{"compound": "O vacancy with 2 added H atoms near the amorphous ZrO2/amorphous Al2O3 interface", "system": "0.1 Å into the amorphous Al2O3 from interface 1", "method": "DFT (r2SCAN)", "remark": "one site in one model; a metastable level in HSE06; the passivant doesn't stay bonded at the defect; the defect moves or rebonds away from this site; a nearby site is lower; a lower state of another sort isn't counted; its depth differs with its charge; the same calculation in HSE06 missed its lab check", "(+3/+2) charge transition level above the VBM of amorphous ZrO2 [eV]": 2.15}